DFT results

LDA predicts that Y6SiAs2Se3 (space group C2/m) has a density of states within about 0.4 eV of the Fermi energy of 0.288 states/eV per atom.
PBEsol predicts that Au2ZnGeS4 (space group Pmn2_1) has a formation energy of -0.2 eV/atom.